According to SevenNet-0 (machine-learned potential), Ag2CuGa in P4/mmm (at 16 GPa) has a mean atomic volume of 14 A^3/atom.
At the PBEsol level, Sb3Se2 in P-421m shows a mean atomic volume of 29 A^3/atom.
According to r²SCAN+rVV10, SnVS4 in P-3m1 has a net spin moment of 0.2 Bohr magnetons per atom.
At the LDA level, Sc2Ge2Te5 in P-3m1 shows a mean atomic volume of 27 A^3/atom.
At the PET-MAD-S 1.6+D3(BJ) (machine-learned potential) level, Bi2S3 in Pnma (ε_[010] = +2%, uniaxial) shows an E_strain of 2.032 meV/atom and a uniaxial stress (tension positive) of 1.301 GPa.
At the PW91 level, KNaNiF4 in I4mm (-1% uniaxial strain along [110]) shows a maximum site-projected spin moment of 1.688 μ_B.
According to PET-MAD-S 1.6 (machine-learned potential), Pb3Ge2Sn in P3m1 has a heat of formation of 0.2 eV/atom.
At the PBEsol level, TiTaN2 in P-3m1 shows a N(E) within ~0.2 eV of E_F of 0.549 states/eV per atom and a mean Fermi velocity ⟨v_F⟩ of 3.501 10⁵ m/s.
At the r²SCAN+D3(BJ) level, ordered InSe0.75S0.25 in Cm shows a hole effective mass m_h* harmonically averaged over directions of 0.263 m_e.
At the PET-OMAD-S (machine-learned potential) level, Ge11Sn in Cm shows an incompressibility of 60 GPa.
According to SevenNet-l3i5 (machine-learned potential), Ag2TaNbO6 in R3 has a lowest optical phonon frequency at Γ (imaginary shown as negative) of 51.00 1/cm.
According to PBE+D3(BJ), trigonal Te in P3121 (+3% biaxial strain in the (0001) plane, other dimensions held) has an E_strain of 11.19 meV/atom and an average in-plane normal stress (+ tensile, − compressive) of 1.706 GPa.
According to PBEsol, Hf3Ti2NbN6 in Amm2 (ε_[100] = +3%, uniaxial) has a unit-cell parameter a of 4.539 Å, a unit cell dimension b of 4.388 Å, a cell length c of 13.16 Å, a ρ of 10.24 g cm⁻³, an average nearest-neighbor distance of 2.138 Å and a min. Ti–1NN distance of 2.127 Å.
At the PET-MAD-S 1.6 (machine-learned potential) level, MgSnBi2 in R3m shows an incompressibility of 29 GPa.
At the GW (G0W0@PBEsol) level, SrZrO2Se in P4/mmm (fixed SrZrO2S cell) shows a calculated energy gap of 2.8 eV.
At the LDA level, HfSi2O6 in C222 (+5.4% [100]/[010] shear strain) shows a calculated energy gap of 4.8 eV.